First-principles data

Task: estimate the r2SCAN result for the (01-12) Ni₉Mg₂Y surface (space group R-3m) (terminated by 3 Ni over Mg).
Answer: surface energy 1.96 J/m2

Task: estimate the r²SCAN+rVV10 result for PdTe₂Se₂ (space group C2/m).
Answer: exfoliation energy 24.0 meV/Å², exfoliation energy 100 meV/atom, layer states at Fermi level 0.46 per eV per atom, layer work function 5.01 eV and layer thickness between outermost nuclei 3.78 Å

Task: estimate the r²SCAN+U result for the (110) surface of NbVF6 (space group P-1) (ending in F over F and F).
Answer: surface energy 0.43 J/m2

Task: estimate the PBE0 result for Cuᵢ-C_O in α-Al₂O₃ (remark: a level of C_O–Cu_i may be missing).
Answer: metastable transition level above valence band (+2/+1) 2.78 eV